Simulation summary

Q: What does r²SCAN+rVV10 give for GaEt3 adsorbed on hydroxylated monoclinic HfO2(-111), with 2.3 terminal OH, 2.3 bridging OH and 2.3 H2O per nm² (molecular adsorption, coverage 0.76 nm⁻²) (remark: a bond of the surface opens)?
A: The net Bader charge of the adsorbate is -0.04 e and the ΔE_vac on adsorption is 0.12 eV.